compound; space group; system; functional; remark; result
non-crystalline SiO2 carrying 4.1 Si-CH3 terminations per nm² of surface; -; "N atom (in a molecule with no bond to the surface; bonded to 2 N) of intact adsorbed benzotriazole, coverage 0.69 per nm²"; r2SCAN on r2SCAN+rVV10 geometries; one small patch, and a learned potential made the glass; "net Bader charge of the nitrogen atom in the ground state -0.05 e; Bader charge of N with the core hole (hole charge included) -0.34 e; gain in QTAIM electron population of the adsorbate due to the core hole (exaggerates the charge transfer) 0.08"
β-silicon nitride; P63/m; Ge_Si, charge -2; r2SCAN; -; "net atomic charge from Bader analysis for one N atom 3.7 Å from the center of the defect -2.33 e; net atomic charge from Bader analysis for one Si atom 3.7 Å from the center of the defect 3.09 e; net atomic charge from Bader analysis for one N atom 5.2 Å from the center of the defect -2.34 e"
2H-aluminum nitride; -; B_Al-v_N associate, charge +1; r2SCAN; the vacancy's electrons may be shared out unevenly; "3-atom average of the N net atomic charge (Bader) at 3.3 Å from the defect center -2.40 e; 2-atom average of the Al net atomic charge (Bader) at 3.5 Å from the defect center 2.40 e; 2-atom average of the Al net atomic charge (Bader) at 3.7 Å from the defect center 2.40 e"